First-principles data

According to BEEF-vdW, Cd5STe3Se (P1, #1) has an energy of formation of -0.52 eV per atom.
According to HSE06, Ti2MoRu (Fm-3m, #225) has an energy of formation of -0.43 eV per atom.
According to PBEsol, ZrHfSn (P4/nmm, #129) has an energy of formation of -0.46 eV per atom.
At the r2SCAN level, PdSnBi2 (Cmmm, #65) shows an energy of formation of 0.00 eV per atom.
At the PET-MAD-S 1.6+D3(BJ) (machine-learned potential) level, Bi4Se4I3Cl (Cm) shows an energy of formation of -0.66 eV per atom.
At the PET-OMAD-S (machine-learned potential) level, SnGe2Si2 (Imm2, #44) shows an energy of formation of 0.07 eV per atom.
At the PET-OMat-S (machine-learned potential) level, Hg2BC2 (I4/mmm, #139) shows an energy of formation of 1.29 eV per atom.
According to r2SCAN+rVV10, Zr3TiN4O2 (Cm, #8) has an energy of formation of -2.33 eV per atom.
At the PBEsol level, Pb6S3SeTe2 (C2/m, #12) shows an energy of formation of -0.48 eV per atom.
At the PET-OMAD-S (machine-learned potential) level, CaIrRuGe2 (I-4m2, #119) shows an energy of formation of -0.62 eV per atom.
At the r2SCAN level, FePt2 (Immm, #71) shows an energy of formation of -0.28 eV per atom.
At the r2SCAN level, Na2YAsO4 (P2/m, #10) shows an energy of formation of -2.09 eV per atom.